First-principles data

[r2SCAN+U] Mn₂GeRuO₆ [R3]: volume = 11 Å³/atom
[r2SCAN] Ta₃Ru [Pm3̄n]: volume = 17 Å³/atom
[r2SCAN] Ba₄Ge₁₅Si₈ [Pm3̄n]: volume = 23 Å³/atom
[r2SCANh] MoSiN₂ [I4̄2d], non-spin-polarized: volume = 11 Å³/atom